DFT results

A neutral O-site vacancy in rhombohedral HfCdO$_{3}$ [R$\bar{3}$, No. 148] (O-rich conditions) was studied in r2SCAN meta-GGA, where its defect formation energy equals 5.15 eV.

A neutral Se-site vacancy in orthorhombic InAsSe [Pnma, No. 62] (Se-rich conditions) was studied in r2SCAN+rVV10, where its defect formation energy equals 1.80 eV.